Simulation summary

With MACE-MPA-0 (machine-learned potential), we obtain for the (010) surface of alpha-Bi2O3 (space group P21/c) (4.0 Å film) a surface energy γ of 0.24 J/m2. Calculations on NiSi(100) (space group No. 59) (9.0 Å thick film) with MACE-MPA-0 (machine-learned potential) (remark: doubtful) yield a surface energy γ of 1.66 J/m2. Calculations on Ag2PdO2(010) (space group No. 71) (6.8 Å thick film) with MACE-MPA-0 (machine-learned potential) yield a surface energy γ of 0.68 J/m2. Calculations on tetragonal scheelite BiVO4(001) (8.7 Å thick film) with SCAN (remark: doubtful: it includes the strain energy of another functional's geometry) yield a surface energy γ of 0.55 J/m2. Calculations on In3AsSb2(010) (space group No. 44) (13.5 Å thick film) with PET-MAD-S 1.6 (machine-learned potential) yield a surface energy γ of 0.45 J/m2. With GGA-PBE, we obtain for TaGeSi(0001) (space group No. 153) (8.9 Å thick film) a surface energy γ of 2.04 J/m2. Calculations on the (001) surface of Zr (space group Fm-3m) (8.9 Å film) with MEAM (force field) yield a surface energy γ of 2.53 J/m2. In the lab, Zr (α (hcp), P63/mmc) shows a mean surface energy of 1.9 J/m². With GGA-PBEsol, we obtain for ScNbO4(100) (space group No. 31) (10.2 Å thick film) a surface energy γ of 1.04 J/m2. Calculations on the (001) surface of Ta (space group Im-3m) (13.1 Å film) with EAM (force field) yield a surface energy γ of 2.03 J/m2. Measurements on Ta (Im-3m) find a mean surface energy of 2.5 J/m² (solid at melting point). With SevenNet-l3i5 (machine-learned potential), we obtain for GdRuPdSi2(100) (space group No. 119) (4.1 Å thick film) a surface energy γ of 1.47 J/m2. With PBE+D3, we obtain for GaN(10-10) (11.2 Å thick film) (remark: doubtful: it includes the strain energy of another functional's geometry) a surface energy γ of 1.92 J/m2. Calculations on Fe3CoPdNi(010) (space group No. 38) (3.6 Å thick film) with r²SCAN (remark: doubtful: it includes the strain energy of another functional's geometry) yield a surface energy γ of 2.14 J/m2.